Calculated properties

With r²SCAN, we obtain for N on Si's site near the interface of SiO2 on Si(001) (model 2) (distance from interface 1 into the amorphous SiO2: 0.8 Å) (remark: one site in one model; one charge is only metastable; includes a wider rearrangement of the stack; its rebonding leaves an atom further out short of a bond; its depth differs with its charge; the same calculation in HSE06 missed its lab check) a thermodynamic charge-state transition energy (+1/0) from the top of the silicon valence band of 1.35 eV.